PBEsol gives a (11-20)-cut slab of Ho<sub>2</sub>CF<sub>2</sub> (roughly 7 angstroms thick) an electron affinity of 2.69 eV. r²SCAN gives a Ti substitutional in bcc V (1 out of 32) a lattice constant a of 2.991 Å, a mean distance from the doped site to its 8 nearest neighbours of 2.652 Å and a change in volume per atom of 0.801 %. WC predicts that the (110) surface of LaPtAs [I41md] (5.9 Å film) has an ionization potential of 3.53 eV. r²SCAN+SOC predicts that the neutral Ga self-interstitial in Pd<sub>6</sub>Ga<sub>8</sub>Al [R-3, #148] (supercell of 30 atoms) has a density of states within about 0.4 eV of the Fermi level of 0.248 states/eV per atom.